Na6OTe2 in #164 | DFT-r2SCAN | electron density of states mass: 0.24 m_e | effective density of conduction states at 300 K: 3e+18 per cm³ | distance to the next conduction band: 1.53 eV | hole mass: 1.6 m_e | hole density of states mass: 2.8 m_e | effective density of valence states at 300 K: 1.2e+20 per cm³
K2Np3TiO12 in #166 | DFT-r2SCAN | electron density of states mass: 4.6 m_e | effective density of conduction states at 300 K: 2.5e+20 per cm³ | distance to the next conduction band of its spin: 0.00 eV | hole density of states mass: 23 m_e | effective density of valence states at 300 K: 2.7e+21 per cm³ | distance to the next valence band of its spin: 0.00 eV
Na3GdI6 in #5 | r2SCAN+rVV10 | electron density of states mass: 29 m_e | effective density of conduction states at 300 K: 4e+21 per cm³ | distance to the next conduction band of its spin: 0.03 eV | distance to the conduction bottom of the other spin: 0.79 eV | hole mass: 1.6 m_e | hole density of states mass: 1.5 m_e
AcGaRuO6 in #163 | DFT-r2SCAN | electron density of states mass: 4.3 m_e | effective density of conduction states at 300 K: 2.2e+20 per cm³ | distance to the next conduction band of its spin: 0.00 eV | hole mass: 8.3 m_e | hole density of states mass: 11 m_e | effective density of valence states at 300 K: 8.6e+20 per cm³
Be4MnSe5 in #82 | DFT-r2SCAN | electron density of states mass: 1.3 m_e | effective density of conduction states at 300 K: 3.7e+19 per cm³ | distance to the next conduction band of its spin: 0.12 eV | hole mass: 1.2 m_e | hole density of states mass: 2.5 m_e | effective density of valence states at 300 K: 1e+20 per cm³
CeEuAgTe3 in Cmcm | r2SCAN+rVV10 | electron density of states mass: 0.94 m_e | effective density of conduction states at 300 K: 2.3e+19 per cm³ | distance to the next conduction band of its spin: 0.00 eV | distance to the conduction bottom of the other spin: 0.23 eV | hole density of states mass: 39 m_e | effective density of valence states at 300 K: 6e+21 per cm³
Tl3SbBr6 in #84 | r2SCAN+rVV10 | electron density of states mass: 0.57 m_e | effective density of conduction states at 300 K: 1.1e+19 per cm³ | distance to the next conduction band: 0.10 eV | hole mass: 0.97 m_e | hole density of states mass: 2.0 m_e | effective density of valence states at 300 K: 7.2e+19 per cm³
NpSn2F8 in #12 | r2SCAN+rVV10 | electron density of states mass: 16 m_e | effective density of conduction states at 300 K: 1.5e+21 per cm³ | distance to the next conduction band of its spin: 0.06 eV | distance to the conduction bottom of the other spin: 0.91 eV | hole mass: 4.5 m_e | hole density of states mass: 4.2 m_e